DFT results

vdW-DF2 gives N2 Sc1 Y1 in P4/mmm a formation energy per atom of -2.08 eV per atom.
PET-OMat-S (machine-learned potential) predicts that NiAs (nickel monoarsenide) in Cmc21 (remark: doubtful) has a formation energy per atom of -0.28 eV per atom. As measured, NiAs (hexagonal, P63/mmc) has a formation enthalpy of -72 kJ/mol (298 K).
PBE gives Sr2FeNbO6 (strontium iron niobate) in P4/mmm (remark: not the ground state) a formation energy per atom of -2.51 eV per atom.
LDA gives O9 Te1 W2 in Imma (44% unlike-species pairs, Imma ordering) (remark: doubtful: it includes the strain energy of another functional's geometry) a formation energy per atom of -1.95 eV per atom.
PBE predicts that Co2 Fe3 Pd1 in P-3m1 has a formation energy per atom of 0.04 eV per atom.
PBE predicts that Al4 As2 P1 Sb1 in Cm has a formation energy per atom of -0.41 eV per atom.
PET-OMAD-S (machine-learned potential) gives GaSb2P3 in I-4m2 a formation energy per atom of 0.22 eV per atom.
PBE gives Mg3Bi2 (trimagnesium dibismuthide) in Pn-3m (remark: doubtful: it includes the strain energy of another functional's geometry) a formation energy per atom of -0.06 eV per atom. When Mg3Bi2 (P-3m1) is measured, the formation enthalpy is -36.5 kcal/mol.